ωB97M-V//ωB97X-D3(BJ) predicts that gaseous HfCl3(O2CH) (name: trichloro(formato)hafnium) has a Cl 3p contribution to the orbital from which the electron is removed in vertical ionisation of 99 % and an rms radius of the hole orbital for vertical ionization of 2.3 Å.
LAK ΔSCF on r2SCAN geometries predicts that a Zn atom (with a share of the trapped electrons; neighbours O at 1.94, 1.98 and 2.13 Å; nearest metal In at 2.52 Å; 2.7 Å from the defect) at an O vacancy holding one H (charge -1; as H on metal; the missing O was bonded to 1 In, 2 Ga and 1 Zn; nearest metals Ga at 1.8 Å, In at 2.5 Å, Ga at 2.5 Å, Zn at 2.7 Å and Zn at 2.9 Å) in low-density a-InGaZnO₄ (ρ = 5.53 g/cm³) (remark: not checked against measurements; a learned potential made the glass; it may ionize in a larger cell; metals trap two of the electrons, and in HSE06 such forms are almost never as stable as charge +1; includes a lasting rearrangement of the glass; without the cell's charged background, about 0.2 eV higher per unit of positive charge) has a Zn 2p core-level binding energy shift relative to the Zn average in the defect-free film of -0.51 eV.
PW6B95-D3(BJ)//ωB97X-D3(BJ) gives the product complex of the gas-phase reaction Hf(CH3O)3Cp + HOSiH2OSiH2OH → Hf(OSiH2OSiH2OH)(CH3O)2Cp + CH3OH (singlet; path: direct proton transfer from the second OH; second reactant: a molecular model of a pair of neighbouring silanols; surface modeled: silica) (remark: not checked against measurements) a H − H(separated reactants) at 298 K of -96.3 kJ/mol.
DFT-r2SCAN gives an In atom (bonded to 5 O; 3.99 Å from the defect) (the higher in coupling of 2 such) at an O vacancy (charge 0; the missing O was bonded to 4 In; nearest metals In at 2.0 Å, In at 2.0 Å, In at 2.4 Å, In at 2.7 Å and In at 4.0 Å) in In₂O₃ in the amorphous phase (remark: such values missed their lab check, which had only other elements; a learned potential made the glass; it may ionize in a larger cell; the sign means little, as η is near 1) a ¹¹⁵In C_Q of -160 MHz and a η_Q of 0.99.
PBEsol on r2SCAN geometries gives Pd on Ti's site in TiAl3 (I4/mmm) (rich limits set by the pure elements or spontaneous vacancies, ignoring other compounds) (remark: not checked against measurements) a defect formation energy of dissolved Pd, Ti-rich chemical potentials, bulk Pd reference of 0.31 eV and a defect formation energy of dissolved Pd, Al-rich chemical potentials, bulk Pd reference of -1.31 eV.
ωB97M-V/SMD//B3LYP-D4 predicts that the reaction in water of the HF₂⁻ anion with the silicon nitride model compound Si(NHSiH₃)F₂-NHSiH₃ to break the Si–N bond (3 extra explicit H2O, [etchant] = 1 M, associative alternative to the lowest pathway found) (remark: this method missed its lab check; ωB97M-V's Si-N barriers are far below those from measured etch rates) has an overall free-energy barrier ΔG‡ (25 °C, largest climb from the reactants or any earlier minimum) of 31.3 kJ/mol.
r2SCAN+rVV10 predicts that single Cr atom on unsupported graphene with a six-carbon hole (one ring) functionalized with H, one per rim atom on all 6 rim atoms (transition-state structure for through-plane migration across the sheet) has a deformation energy, E_def, of the 2D sheet of 3.22 eV.
PBEsol + Boltzmann transport with a constant mean free path predicts that A7 phosphorus (r²SCAN geometry) (remark: not checked against measurements; without dispersion, so weakly bound layers or chains may lie too far apart) has a three-axis-averaged transverse orbital Δρ/ρ(0) at Bℓ = 100 T nm (ℓ the mean free path) of 4.8 %, a three-axis-averaged transverse orbital Δρ/ρ(0) at Bℓ = 1000 T nm (ℓ the mean free path) of 130 %, an orbital contribution to the longitudinal magnetoresistance at Bλ = 100 T nm, averaged over x, y and z of 2.3 % and an orbital contribution to the longitudinal magnetoresistance at Bλ = 1000 T nm, averaged over x, y and z of 40 %.
DFT-HSE06 gives a vacant Ga site in beta-gallium oxide (C2/m) (charge -1, spin 1, on the Ga site with 4 O at a mean 1.84 Å, about C2h symmetry, nucleus: Ga with 6 O at 1.97 to 2.03 Å, part of the defect, 3.72 Å from the atom with the most spin) (remark: the isotropic part lacks core polarization) an isotropic hf interaction constant a of ⁶⁹Ga of -1.82 MHz and a b(⁶⁹Ga) (axial hf term, A∥ = a + 2b) of 0.38 MHz.
rev-vdW-DF2 gives the elementary step Zn(C₂H₅)F* + * → Zn(C₂H₅)* + F* on Ru(0001) (remark: this method puts whole depositions too far uphill) a reaction energy at infinite separation of the adsorbed species of -0.06 eV.
r2SCAN+rVV10 predicts that planar-constrained hexagonal h-Al₀.₇₅Sc₀.₂₅N with 8.33% of the cations replaced by Y (epitaxial constraint: wurtzite-phase (0001), biaxial strain -1%, single quasirandom configuration, Al₃₂Sc₁₂Y₄N₄₈) has an ECN(Al) of 3.3, an average bond length of Al of 1.833 Å, an ECN(Y) of 4.3, an average bond length of Y of 2.147 Å, an ECN(Sc) of 4.1 and an average bond length of Sc of 2.028 Å.
r2SCAN (VASP) gives Zr substituting for Au at an intrinsic stacking fault (ISF) on (111) in gold (Fm3̄m) (with respect to the same site in the bulk) (remark: not checked against measurements) a site energy at 1.2 Å from the fault center (hexagonal stacking) of 0.039 eV, a relative energy of the site with local cubic stacking at a distance of 3.6 Å from the middle of the fault of 0.003 eV, a relative energy of the site with local cubic stacking at a distance of 6.0 Å from the middle of the fault of 0.009 eV and a relative energy of the site with local cubic stacking at a distance of 10.7 Å from the middle of the fault of 0.004 eV.
transition-state theory on rev-vdW-DF2//r2SCAN+rVV10 gives the reaction PH2(tBu) → PH(tBu)* + H* (PH2(tBu) = (tert-butyl)phosphine) on bare Si0.5Ge0.5(100), with buckled dimers (p(2×2)) (1.22 nm² cell, gas at 10 Pa) (remark: this method missed its lab check on sticking probabilities; a lower path may exist; one random arrangement of the alloy) an Arrhenius activation energy for reaction from the adsorbed state (250 °C) of 0.78 eV, a decadic logarithm of the rate coefficient in s⁻¹ for reaction out of the adsorbed state at 250 °C of 5.2, a log10(k_rev/s⁻¹) at 250 °C of 3.9 and a log10(r_fwd / s⁻¹) per site at 250 °C, reverse reaction neglected of 4.3.
one-shot HSE06 on r2SCAN+rVV10 orbitals and geometries predicts that a free-standing HfO₂ slab (parent phase: monoclinic P21/c, orientation: (110), cation layers: 5) (adsorbate-free) (remark: this method missed its lab check; the k-mesh can miss a band edge) has a bulk-based ionization potential (IP) of the surface with higher E_vac of 6.99 eV and a depth of the bulk valence band maximum below the lower of the two surface vacuum levels of 6.95 eV.
HISS gives N on O's site in amorphous In-Ga-Zn oxide (In:Ga:Zn = 5:1:3) (at an O site originally bonded to Zn at 2.06 Å, In at 2.09 Å, In at 2.12 Å, In at 2.46 Å) (remark: a learned potential made the glass; not checked against measurements, and a related check on crystals missed; one site in one model) a ΔE for filling V_O with ½N₂ (q = 0 → -1, E_F = E_CBM, negative if favorable) of 0.60 eV.
HSE06 on r2SCAN+rVV10 geometries gives planar-constrained hexagonal h-GaN with 16.7% of the cations replaced by Sc (epitaxial constraint: wurtzite-phase (0001), biaxial strain +3%, single quasirandom configuration, Ga₄₀Sc₈N₄₈) (remark: this method missed its lab check) a calculated energy gap (counting any defect levels) of 2.9 eV.
DFT (LDA) gives polar orthorhombic (Pca21) HfO2 with Ce on 6.25% of the cation sites ((111) film at +1% biaxial strain, one quasi-random Hf30Ce2O64 cell, single domain, axis 1 the long one and 3 along the polarization as counted from fluorite) (remark: not checked against measurements) a second-order elastic constant C44 of 90 GPa, a second-order elastic constant C55 of 88 GPa and a second-order elastic constant C66 of 128 GPa.
DD-PBE0 on HSE06 geometries predicts that Cu replacing Hf in HZO (Pc) (polar orthorhombic phase, Hf and Zr in alternate (001) planes, charge -1, spin 1, about C1 symmetry, nucleus: Cu with 5 O at 1.93 to 2.09 Å, part of the defect and with the most spin) (remark: transition-metal guests' couplings missed their lab check; the orbital term is left out, and may be large) has a ⁶³Cu anisotropic HFCC T with A∥ = A_iso + 2T of 20.6 MHz.
r2SCAN + transition-state theory with a kT/h prefactor predicts that a Ga dangling bond (back-bonds to two As and one O) near Al₂O₃ on In₀.₅Ga₀.₅As(001) with a cation-terminated surface (0.5 Å into the In0.5Ga0.5As from interface 1, the upper cation-terminated (001) face of In0.5Ga0.5As against Al2O3, total charge 0, reaction: Ga• + H2O → Ga-OH + H) (remark: one path at one site in one model; the released atom ends up bonded, not free; the reactants have a lower arrangement; not checked against measurements) has a lg(k_f/s⁻¹), ZPE-corrected, at 125 °C of 3.5 and a lg(k_f/s⁻¹), ZPE-corrected, at 400 °C of 7.6.
a collision-limit estimate on PBE0-D3(BJ) predicts that the gas-phase reaction [Mg(SH)2]2 → 2 Mg(SH)2 (remark: not checked against measurements) has an upper bound on log10(k∞/s⁻¹) at 200 °C of -1.8, an upper bound on log10(k∞/s⁻¹) at 300 °C of 1.8 and an upper bound on log10(k∞/s⁻¹) at 400 °C of 4.3.
scalar-relativistic PBE0 predicts that an isolated neutral Zr–Tl atom pair (lowest-energy electronic solution found, classical scattering integral over the repulsive part of the pair potential, energy as E_CM) (remark: not checked against measurements) has a momentum-transfer cross section at 100 eV of 5.61 Å², a momentum-transfer cross section at 300 eV of 3.56 Å², a momentum-transfer cross section at 1000 eV of 2.05 Å² and a momentum-transfer cross section at 3000 eV of 1.13 Å².
PBE0-D3(BJ) on r2SCAN+rVV10 geometries predicts that one triplet O2 molecule in HfSiO₄ glass (remark: not checked against measurements; a learned potential made the glass; the search can miss sites where the gas takes an electron or reacts; in some cells the energy may include a settling of the glass) has a median permeation barrier over 5 cells (highest point on the lowest-barrier path through the glass, relative to the free gas) of 1.49 eV and a migration barrier from the lowest-energy site to the highest saddle point on the most favorable path through the glass, median across 5 simulation cells of 1.49 eV.
rev-vdW-DF2 predicts that the elementary step CHCHC(O)CHCHC* + * → CCHCHC(O)CHC* + H* on Mo(110) (remark: this method missed its lab check) has a transition-state energy relative to the adsorbed reactant of 0.74 eV.
DFT-PBEsol predicts that a supported Ti_6 cluster on a single layer of WS₂ (non-reacted adsorption configuration) (remark: the same calculation in r2SCAN+rVV10 missed its lab check; rests on an intact structure that is metastable against reacting with the surface) has an energy of the heaped or upright form less the flat-lying form of 0.24 eV.
DFT-PBEsol gives wurtzite Al₀.₆₇Sc₀.₃₃N with substitutional Be (4.17% of cations) and substitutional O (4.17% of anions) (no applied stress, one quasirandom Al₃₀Sc₁₆Be₂N₄₆O₂ supercell, single-domain homogeneous reversal by way of the h-BN-type structure) (remark: not checked against measurements) a polarization switching barrier of 59.8 meV per formula unit, a relative energy of the reversed state (initial state = 0, dopants not redistributed) of 2.1 meV per formula unit and a spontaneous polarisation along c, taken as half the switched charge of 106.6 μC cm⁻².
HISS predicts that amorphous indium tin zinc oxide (In:Sn:Zn = 3:1:2 in atomic ratio) with interstitial hydrogen (145-atom supercell, sample 4, E_F at the CBM, referenced to ½H₂) (remark: a learned potential made the glass; not checked against measurements) has a formation energy E^f[X^q] of the lowest-energy site, q = +1 of -0.83 eV, a defect formation energy at the lowest-energy site (q = -1, only the hydride counted for q = -1) of 0.71 eV and a most-stable-site formation energy (charge -1, OH plus two adjacent trapped electrons) of -0.36 eV.
B2GP-PLYP-D3(BJ)//ωB97X-D3(BJ) gives the gas-phase dissociative electron attachment e⁻ + WO2Me2 → WO2Me⁻ + CH3 (remark: not checked against measurements) a thermodynamic threshold (T = 0 K) of 1.70 eV.
RPBE//rev-vdW-DF2 predicts that the reaction Ir(C2H4)2(Cp)* + O* → Ir(C2H4)2* + cyclo[CH(O)CHCHCHCH]* on Ir(211) (remark: this method puts whole depositions too far uphill) has a reaction energy at infinite separation of the adsorbed species of -1.55 eV.
PBEsol (partly with r2SCAN force constants) + T-matrix and Boltzmann transport gives P replacing N in beta-silicon nitride (P6₃/m) (defect conc. 1E20/cm3, charge-neutral, N site (Wyckoff 6h), off-center P in the optimized geometry) (remark: the same calculation in r2SCAN missed its lab check; this method makes the pure crystal's conductivity far too high) an average mass-only phonon-defect scattering rate at 2 THz of 0.064 ns⁻¹, an average mass-only phonon-defect scattering rate at 3 THz of 0.53 ns⁻¹, an average mass-only phonon-defect scattering rate at 4 THz of 1.4 ns⁻¹, an average mass-only phonon-defect scattering rate at 6 THz of 30 ns⁻¹, an average mass-only phonon-defect scattering rate at 8 THz of 33 ns⁻¹ and an average mass-only phonon-defect scattering rate at 12 THz of 23 ns⁻¹.
PBEsol ΔSCF on r2SCAN+rVV10 geometries predicts that a surface Ge atom (bonded to H and 3 Ge; 0.4 Å below the adsorbate-free surface's top heavy atom) beside reacted trisilylamine (split into H8NSi3 (on Ge) and H (on Ge)) on clean (100) surface of germanium with p(2×2) ordering of buckled dimers (at a coverage of 0.78/nm²) (remark: its lab check passed, but had no case like this; a 3p hole stands in for the 3d one; other products may be lower) has an E_B(Ge 3d5/2) (adsorbate-free surface E_vac = 0, calibrated to one experimental line) of 33.86 eV and a XPS chemical shift of Ge 3d5/2 from the substrate component of 0.04 eV.
transition-state theory on ωB97M-V//r2SCAN+rVV10 predicts that the reaction O-H* + AlMe2(OiPr) → O-AlMe2* + iPrOH (AlMe2(OiPr) = isopropoxodimethylaluminium) at a full inhibitor layer of acetylacetone (enol) (bound by Hacac + OH* → C5H7O2* + H2O; 3.6 per nm²) on amorphous Al₂O₃ with 7.2 OH per 100 Å² of surface (supercell area 1.11 nm², p_gas = 10 Pa) (remark: not checked against measurements; one patch of a glass that a learned potential made; the slab has a lower form; with estimated vibrations) has a decadic logarithm of the rate coefficient in s⁻¹ for reaction out of the adsorbed state at 250 °C of -7.2.
DFT-r2SCAN gives a Ga atom (bonded to 5 O at 1.87 to 2.09 Å) in amorphous oxide with a metal composition of In:Ga:Zn = 2:2:1 (sample 3, generated by quenching, no defect introduced) (remark: such values missed their lab check; a learned potential made the glass) a nuclear quadrupole coupling constant C_Q of ⁷¹Ga of -20.0 MHz and a η_Q of 0.10.